Simulation summary

an O vacancy near the interface of amorphous SiO2 on amorphous InGaZnO4 (3.0 Å into the amorphous SiO2 from interface 2, at a site bonded to 2 Si) was studied in r2SCAN (remark: one site in one model; one charge is only metastable; the same calculation in HSE06 missed its lab check), where its ε(+1/0) − E_VBM, a-InGaZnO4 equals 1.66 eV.